First-principles data

According to HSE, a scandium-site vacancy complexed with a hydrogen interstitial defect in C-type Sc2O3 (ground-state structure at each charge state q) (remark: not checked against measurements) has a relaxation volume (charge -2, Fermi level at the valence band top) of 5.5 Å³, a relaxation volume (charge -2, Fermi level at the conduction band bottom) of 2.9 Å³, a slope of the formation energy with tensile biaxial strain in the (001) plane (charge -2, Fermi level at the valence band top, minimum over orientations) of -108 meV/%, a slope of the formation energy with tensile biaxial strain in the (001) plane (charge -2, Fermi level at the valence band top, maximum over orientations) of -33 meV/%, a slope of the formation energy with tensile strain under uniaxial stress along [110] (charge -2, Fermi level at the valence band top, minimum over orientations) of -46 meV/% and a slope of the formation energy with tensile strain under uniaxial stress along [110] (charge -2, Fermi level at the valence band top, maximum over orientations) of 17 meV/%.

At the PBEsol on HSE06 geometries level, a gallium–phosphorus divacancy in cubic GaP (defect charge +2, total spin 1, approximate point group Cs) shows a net spin on all the Ga atoms of 0.27 electrons and a net spin on all the P atoms of 1.74 electrons.

At the r²SCAN + one-dimensional multiphonon theory with HSE06 coupling level, cobalt replacing silicon in 4H-SiC (hexagonal Si site, spin moment 0 μB in charge state +1 and 1 μB in charge state 0) (remark: from an extrapolated curve; other routes probably dominate; such values missed their lab check badly, and real capture can be far faster) shows a direct multiphonon capture cross-section at 300 K (electron capture at charge +1) of 1.5e-22 cm².

At the r²SCAN-D4//ωB97X-D3(BJ) level, the product complex of the gas-phase protolysis Rh(cod)Cp + CH3OH → Rh(CH3O)(cod) + CpH (singlet; cod: 1,5-cyclooctadiene) (remark: not checked against measurements) shows an enthalpy at 298 K relative to the separated reactants of 68.3 kJ/mol.

According to PBE0-D3(BJ), the gas-phase reaction BMe2(CF3) → BMe(CF3) + Me has a B-C distance to the leaving ligand in the reactant of 1.550 Å, a total Wiberg-Mayer bond order to the leaving ligand of 1.06, a relaxed force constant of the bond that breaks of 392 N/m, a Bader charge on the leaving ligand in the reactant of -0.63 e and an electronic dissociation energy to unrelaxed fragments of 504 kJ/mol.

According to rev-vdW-DF2//r²SCAN+rVV10, the removal of one surface atom as MgF2(g) on initially bare MgO(100), after replacing 5.7 O per nm² by 2 F each (1.41 nm² slab cell) (remark: not checked against measurements; a rebuilt layer, which a real surface needn't reach; an upper bound) has a removal energy (at the easiest site found, with any ligands taken from the surface) of 5.25 eV.

According to transition-state theory on HSE06-D3(BJ)//r²SCAN+rVV10, tetrakis(dimethylamido)hafnium adsorbed on amorphous Si2N2O with 1.7 NH2, 3.4 OH and 3.4 NH per nm² (1.18 nm² cell) (remark: not checked against measurements; crowded by its periodic images; one patch of a glass that a learned potential made; the adsorbed molecule has a nearly broken bond; the slab has a lower form) has a Arrhenius activation energy of molecular desorption (250 °C) of 1.36 eV, a log10 of the rate constant of molecular desorption in s⁻¹ (150 °C) of 8.2 and a log10 of the rate constant of molecular desorption in s⁻¹ (250 °C) of 11.3.

At the GGA-PBEsol level, polar orthorhombic (Pca21) HfO2 with Al on 6.25% of the cation sites and compensating vacancies on 1.56% of the O sites ((001) film, 0% biaxial strain, one Hf30Al2O63 SQS) (remark: not checked against measurements) shows a mean static permittivity (at fixed strain) of 24.3, a static permittivity normal to the film (at fixed strain) of 27.5, a mean optical permittivity of 5.03, a static permittivity along the long axis a (at fixed strain) of 20.5, a static permittivity along b (at fixed strain) of 24.9 and a static permittivity along the polar axis c (at fixed strain) of 27.5.